Simulation summary

Formula & System & Method & Minimum N-Ga distance between adsorbate N and surface Ga [Å] & Maximum adsorption-induced N–O bond length change [Å] \\
\hline
NO/GaAs(110) adsorption system with a bare substrate & coverage 0.74 per nm², intact & r2SCAN+rVV10 & 2.17 & 0.008 \\